DFT results

According to r2SCAN+rVV10, Al7InO12 [Pm] has a calculated minimum direct band gap of 3.583 eV.
At the AM05 level, BSiAsN4 [R3] (on the lattice of BSiPN4) shows a calculated minimum direct band gap of 4.752 eV.